DFT results

wolframite-type ScTaO4 (P2/c), Nb substituting for Sc, 1 in 4 / r²SCAN+D3(BJ) / net magnetic moment of the simulation cell (spin only) 2 μ_B / maximum local spin moment 1.031 μ_B
SrAg6As2 (P4/mmm) / MVS / N(E) within ~0.4 eV of EF 0.283 states/eV per atom
Nb₃WMn₈ (P3m1), Cu-on-Mn substitution (site 2 of 4), 1 in 24 / DFT (LDA) / N(E) within ~0.4 eV of EF 1.333 states/eV per atom
Ti2SiGe3 (C222), neutral Ge vacancy (10-fold site), 36-atom cell, from the pure elements / r²SCAN+rVV10 (remark: doubtful: it includes the strain energy of another functional's geometry) / defect formation energy 1.62 eV